DFT results

At the HISS level, interstitial O near the interfaces of the Si(001)/SiO2/HfO2 stack (0.6 Å into the Si from interface 1, the upper (001) face of Si against SiO2, bonded to 2 Si at charge 0, bonded to 2 Si at charge -2, Fermi level at the VBM of Si, against O2 molecules) (remark: one site in one model; not checked against measurements) shows a formation energy, charge state -1 of 0.13 eV and a formation energy, charge state -2 of 1.25 eV.
According to optB88-vdW//rev-vdW-DF2, atomic O adsorbed on Rh(111) precovered with 6.0 Cl per nm² (1.01 nm² cell) (remark: the same calculation in rev-vdW-DF2 missed its lab check on clean surfaces) has a formation energy relative to H2O(g) and H2(g) of 0.69 eV and a shift in adsorption energy vs. the clean surface (positive if weaker) of 0.53 eV.
At the hybrid DFT (HSE06) level, F on O's site in amorphous In-Ga oxide (In:Ga = 1:2) (at an O site originally bonded to Ga at 1.85 Å, In at 2.12 Å, In at 2.19 Å, Ga at 2.21 Å, Fermi level at the conduction band minimum, against ½F2 and ½O2) (remark: a learned potential made the glass; not checked against measurements; one site in one model; the ion has left its site, so it's more like an interstitial near a neutral vacancy) shows a formation energy of the defect in the -1 charge state of 0.91 eV.
According to hybrid DFT (HSE06), (N2)_i in a-InGaO (In:Ga = 2:1) (site next to a void, relaxing at q = 0 to an N2 molecule with no N–metal bonds, Fermi level at the CBM, referenced to gas-phase N2) (remark: a learned potential made the glass; not checked against measurements; without dispersion; one site in one model) has a formation energy of the defect in the 0 charge state of 1.26 eV.
According to r2SCAN+rVV10//rev-vdW-DF2, Ir(PF3)3 adsorbed on Ir(111) (remark: the same calculation in rev-vdW-DF2 missed its lab check; some starts fell apart, so it may be short-lived) has an energy of formation from Ir(s), HF(g), PH3(g) and H2(g) of -9.23 eV.
At the HISS level, substitutional F on the O site in amorphous Ga-Zn-O (Ga:Zn = 5:1) (O site, d(Ga–O) = 1.85, 1.85, 1.89 Å in the defect-free cell, E_F = E_CBM, chemical potentials from ½F2 and ½O2) (remark: a learned potential made the glass; not checked against measurements; one site in one model; a lower form of another sort isn't counted) shows a formation energy of the defect in the +1 charge state of 1.21 eV.
At the hybrid DFT (HSE06) level, interstitial H near the interface of Si4O5N2 on Si(001) (0.9 Å into the Si from interface 1, bonded to 1 N at charge +1, bonded to 1 Si at charge -1, Fermi level at the VBM of Si, against H2 molecules) (remark: one site in one model; a lower state of another sort isn't counted; not checked against measurements) shows a formation energy, charge state 0 of 1.50 eV.
According to RPBE//rev-vdW-DF2, CHC* on O-precovered Ru(0001), 3.9 O nm⁻² (supercell area of 1.02 nm²) (remark: the same calculation in rev-vdW-DF2 missed its lab check on clean surfaces) has a formation energy relative to CH4(g) and H2(g) of 3.25 eV and a shift in adsorption energy vs. the clean surface (positive if weaker) of 0.67 eV.
At the HSE06 (relaxed in HSE06) level, interstitial fluorine in amorphous indium gallium oxide (In:Ga = 1:1) (fluoride site at q = -1, F–In bond lengths 2.17, 2.24 and 2.33 Å, E_F at the CBM, referenced to ½F2) (remark: a learned potential made the glass; not checked against measurements; one site in one model) shows a formation energy of the defect in the -1 charge state of -2.82 eV.
According to optB88-vdW//rev-vdW-DF2, MoH adsorbed on Si-terminated hexagonal MoSi2(10-11) (remark: the same calculation in rev-vdW-DF2 missed its lab check) has a formation energy using bulk molybdenum and the gas-phase H2 molecule as references of 0.80 eV.
At the DFT (r2SCAN) level, chlorine interstitial in low-density a-InGaZnO4 with a density of 5.53 g cm⁻³ (vs. ½Cl2, Fermi level set to the CB edge, relaxed site structure for q = -1: twofold-coordinated chloride, r(Cl–Ga) = 2.37 Å and r(Cl–Zn) = 2.43 Å) (remark: a learned potential made the glass; not checked against measurements; one site in one model) shows a formation energy of the defect in the -1 charge state of -0.98 eV.
At the r2SCAN+rVV10//rev-vdW-DF2 level, star-C4 adsorbed on Si-terminated PtSi(011) (axes b < a < c) (star-C4: three bare carbon atoms around a fourth) (remark: the same calculation in rev-vdW-DF2 missed its lab check; the surface itself rearranges) shows a formation energy relative to CH4(g) and H2(g) of 11.46 eV.
At the r2SCAN+rVV10//rev-vdW-DF2 level, Co(CH2CHCH)/CoSi(100) with mixed Co/Si termination (remark: the same calculation in rev-vdW-DF2 missed its lab check; the slab's lower magnetic state isn't used) shows a formation energy, ΔE_form, using solid Co, CH4 gas and H2 gas as references of 3.60 eV.
At the rev-vdW-DF2 level, adsorbed CH2CCH on ε-TaN(10-11) (N termination) (remark: this method missed its lab check) shows a formation energy relative to CH4(g) and H2(g) of 1.45 eV.
According to HISS, an N vacancy near the interface of SiO2 on Si3N4 (1.8 Å into the amorphous Si3N4 from interface 1, at a site bonded to 3 Si, Fermi level at the VBM of amorphous Si3N4, against N2 molecules) (remark: one site in one model; the defect moves or rebonds away from this site; not checked against measurements) has a formation energy, charge state +1 of 1.74 eV and a formation energy, charge state 0 of 4.70 eV.
At the HISS level, vacant O site near the boundary between non-crystalline HfO2 and non-crystalline In3GaZn2O8 (3.9 Å deep in amorphous In3GaZn2O8 measured from interface 2, site bonded to 4 In atoms, Fermi level at its own VBM, O2 molecules as reservoir) (remark: one site in one model; the defect moves or rebonds away from this site; not converged with the cell's size; a lower structure may be missing; not checked against measurements) shows a formation energy, charge state +2 of -3.11 eV.